DFT results

We ran RPBE//rev-vdW-DF2 on the reaction cyclo[C(CH3)N(CH3)SiHN(CH3)]* → SiHN(C(CH3)(NCH3))(CH3)* on Ni/Si-terminated NiSi(010) (axes b < a < c) (remark: the top lies below the separated reactants or products) and found that its barrier height from the adsorbed reactant to the transition state is -0.02 eV.
When the reaction Ru(C6H6)(chd)* → Ru(cyclo[CH2CHCHCHCHCH])(C6H6)* + H* on Ru(10-15) precovered with 5.9 CO per nm² (1.69 nm² cell, chd: 1,3-cyclohexadiene) is calculated with r²SCAN+rVV10//rev-vdW-DF2 (remark: the same calculation in rev-vdW-DF2 missed its lab check on clean surfaces' barriers; an adsorbate's ring lies on the surface, and has nearly left its metal), the barrier height from the adsorbed reactant to the transition state is 0.55 eV.
When NH3* dissociation to NH2* + H* on CH2CHCHCH2/Mo(110) with 1.8 CH2CHCHCH2 species/nm² (1.12 nm² cell) is calculated with rev-vdW-DF2 (remark: this method missed its lab check on clean surfaces' barriers; the layer has a lower arrangement that the search missed), the barrier height from the adsorbed reactant to the transition state is 0.74 eV, the reverse activation energy relative to the separately adsorbed products is 1.87 eV and the ΔE_TS relative to the clean surface (gas-phase reference for both) is 0.12 eV.
We ran rev-vdW-DF2 on the reaction TaCp2(NH)* → TaCp2N* + H* on N-terminated ε-TaN(10-11) (remark: this method missed its lab check) and found that its barrier height from the adsorbed reactant to the transition state is 1.44 eV.
When the reaction Hf(N(CH3)2)3(NH2)* → Hf(HN(CH3)2)(N(CH3)2)2(NH)* on Hf/N-terminated HfN(100) is calculated with optB88-vdW//rev-vdW-DF2 (remark: the same calculation in rev-vdW-DF2 missed its lab check), the barrier height from the adsorbed reactant to the transition state is 1.53 eV.
When the reaction PH3* → PH2* + H* on Si-terminated hexagonal MoSi2(10-11) is calculated with r²SCAN+rVV10//rev-vdW-DF2 (remark: the same calculation in rev-vdW-DF2 missed its lab check), the barrier height from the adsorbed reactant to the transition state is 0.52 eV and the transition-state energy referenced to the vapour-phase reactant is -0.61 eV.
When the reaction Co(iPr-dad)2* → Co(CH3CH(CH3)NCHCNCH(CH3)CH3)(iPr-dad)* + H* on Si-terminated CoSi2(111) precovered with 4.0 I per nm² (1.49 nm² cell, iPr-dad: 1,4-diisopropyl-1,4-diazabutadiene) is calculated with r²SCAN+rVV10//rev-vdW-DF2 (remark: the same calculation in rev-vdW-DF2 missed its lab check on clean surfaces' barriers), the barrier height from the adsorbed reactant to the transition state is 0.69 eV, the transition-state energy referenced to the vapour-phase reactant is -0.24 eV and the ΔE_TS relative to the clean surface (gas-phase reference for both) is 0.35 eV.
We ran rev-vdW-DF2 on the reaction Al(C2H5)3F* → Al(C2H5)3* + F* on Al-terminated D023-ZrAl3(110) (remark: this method missed its lab check; further bonds break past the saddle) and found that its barrier height from the adsorbed reactant to the transition state is 0.88 eV.
We ran RPBE//rev-vdW-DF2 on NH3* dissociation to NH2* + H* on PF3/Ir(111) with 2.9 PF3 species/nm² (1.03 nm² cell) and found that its barrier height from the adsorbed reactant to the transition state is 1.44 eV, its reverse activation energy relative to the separately adsorbed products is 0.86 eV and its ΔE_TS relative to the clean surface (gas-phase reference for both) is 0.04 eV.
We ran RPBE//rev-vdW-DF2 on the O-transfer step from adsorbed CF2O to the Pt(111) surface, CF2O* → CF2* + O* (remark: the reactant is unbound in this method, so this means little) and found that its barrier height from the adsorbed reactant to the transition state is 1.98 eV.
When the reaction Rh(cod)(Cp)* → Rh(cyclo[CCHCHCHCH])(cod)* + H* on Rh(111) precovered with 7.6 CO per nm² (1.57 nm² cell, cod: 1,5-cyclooctadiene) is calculated with r²SCAN+rVV10//rev-vdW-DF2 (remark: the same calculation in rev-vdW-DF2 missed its lab check on clean surfaces' barriers; the slab's lower magnetic state isn't used), the barrier height from the adsorbed reactant to the transition state is 1.00 eV and the ΔE_TS relative to the clean surface (gas-phase reference for both) is -0.55 eV.
We ran rev-vdW-DF2 on the reaction Al(CH3CH(CH2)CH3)(hfac)* → Al(CH3CH(CH2)CH3)* + hfac* on Al/Cu-terminated θ-CuAl2(101) (hfac: hexafluoroacetylacetonate) (remark: this method missed its lab check; the saddle has no imaginary mode on a rigid slab) and found that its barrier height from the adsorbed reactant to the transition state is 1.33 eV.
When the reaction Al(iPr-amd)(C2H5)2* → Al(iPr-amd)(C2H5)* + C2H5* on Al/Cu-terminated η2-CuAl(001) (axes b < c < a) (iPr-amd: N,N'-diisopropylacetamidinate) is calculated with r²SCAN+rVV10//rev-vdW-DF2 (remark: the same calculation in rev-vdW-DF2 missed its lab check; the barrier may be too low, as DFT didn't follow the whole path; the top lies below the separated reactants or products), the barrier height from the adsorbed reactant to the transition state is -0.02 eV and the transition-state energy referenced to the vapour-phase reactant is -1.34 eV.
When Si2Cl6* → SiCl2SiCl3* + Cl* on the Ni-terminated (100) surface of δ-Ni2Si (b < a < c setting) with 3.8 CO/nm² preadsorbed (1.05 nm² cell) is calculated with rev-vdW-DF2 (remark: this method missed its lab check on clean surfaces' barriers; the layer rearranges into a higher form than its reference, and a lower one may exist; DFT didn't follow the whole path), the barrier height from the adsorbed reactant to the transition state is 0.42 eV.
We ran optB88-vdW//rev-vdW-DF2 on the reaction Sc(Me-amd)Cp2* → ScCp2* + Me-amd* on Al/Sc-terminated Al3Sc(111) precovered with 10.3 Sc per nm² (2.03 nm² cell, Me-amd: N,N'-dimethylacetamidinate) (remark: the same calculation in rev-vdW-DF2 missed its lab check on clean surfaces' barriers; the program warned about an electronic state; an adsorbate's ring lies on the surface, and has nearly left its metal; an adsorbed state may be short-lived; it may split as it lands; the barrier may be far too high, as the path may not begin at the reactant's lowest pose) and found that its barrier height from the adsorbed reactant to the transition state is 1.11 eV.
When CH2* dissociation to CH* and H* on the Al/Rh-terminated RhAl(110) surface at a preadsorbed Al(CH3) coverage of 5.9 nm⁻² (1.01 nm² cell) is calculated with RPBE//rev-vdW-DF2 (remark: the surface itself rearranges; only an estimate, as no saddle converged), the barrier height from the adsorbed reactant to the transition state is 1.54 eV and the ΔE_TS relative to the clean surface (gas-phase reference for both) is 1.65 eV.